Simulation summary

RbBa₂TlI₆ [R3] | PBEsol+D3 (remark: doubtful) | directionally averaged hole effective mass (harmonic mean) 2.728 m₀